DFT results

Pt3Ta in Pmmn, orthorhombic, element: Ta; r²SCAN+rVV10; field gradient Vzz at Ta: 10.60 10²¹ V/m²; asymmetry η of the gradient at Ta: 0.16; quadrupole coupling of ¹⁸¹Ta: 812.79 MHz; frequency of ¹⁸¹Ta's highest NQR line: 173.73 MHz
CoTaTe2 in P21/c; r²SCAN+rVV10; field gradient Vzz at Ta: 23.62 10²¹ V/m²; asymmetry η of the gradient at Ta: 0.60; frequency of ¹⁸¹Ta's highest NQR line: 373.3 MHz; quadrupole coupling of ¹⁸¹Ta: 1810.5 MHz
Ta4NiTe4 in P4/mcc, tetragonal; r²SCAN+rVV10; field gradient Vzz at Ta: 16.57 10²¹ V/m²; asymmetry η of the gradient at Ta: 0.86; frequency of ¹⁸¹Ta's highest NQR line: 250.5 MHz; quadrupole coupling of ¹⁸¹Ta: 1270.0 MHz